Simulation summary

formula; symmetry; functional; remark; ΔE_f [eV atom⁻¹]
Fe4Pt3Ni; Pmmm; GGA-PBEsol; -; -0.17
MoRu2Zn; Fm-3m; AM05; -; -0.03
CaAgBi; P4/nmm; WC; -; -0.58
FePtNi2; P4/mmm; GGA-PBEsol; -; -0.15
GeSnO3; Pm-3m; r²SCAN; -; -1.10
ScZr4TiSn4; P4/m; r²SCAN; -; -0.53
CuAgSb2O4; Pmn21; GGA-PBEsol; -; -0.76
Cs2Tl2NiPdSe4; Pmm2; BLYP; doubtful: it includes the strain energy of another functional's geometry; -0.64
In6NP3As2; Pm; GGA-PBEsol; -; -0.10
C10H8BrSb3O2; P21/m; LDA; doubtful: it includes the strain energy of another functional's geometry; 0.19
BaIrGe; P4/nmm; BLYP; doubtful: it includes the strain energy of another functional's geometry; -0.55
ordered Ba0.5Ca0.5MgBi2; Imma; BEEF-vdW; doubtful: it includes the strain energy of another functional's geometry; -0.54
HfZr3Ti3Tl; P3m1; GGA-PBEsol; -; 0.02
VGeO4; Pmmn; r²SCAN; -; -2.22
Ag2HgGeSe2Te2; Ama2; GGA-PBEsol; doubtful: it relaxed to a cell whose proportions differ from the given one's by over 8%; -0.04
ScRhSnAl4; P4/mmm; HSE; -; -0.67
Y2Cu4Bi5; I4/mmm; HSE; -; -0.33
In2Fe2STe3; P3m1; r²SCAN; doubtful: it includes the strain energy of another functional's geometry; -0.10
RbRhS2; R-3m; GGA-PBEsol; -; -0.80
Ge3Si4C3; R3m; MS2; doubtful: it includes the strain energy of another functional's geometry; 0.44
IrNi11; P-62m; GGA-PBEsol; -; 0.03
ordered Sn2PbS0.5Te2.5; P3m1; HSE; doubtful: it includes the strain energy of another functional's geometry; -0.34
Hf5Au3; P4/mmm; BEEF-vdW; -; -0.38
Al8P3Sb5; P3m1; GGA-PBEsol; -; -0.20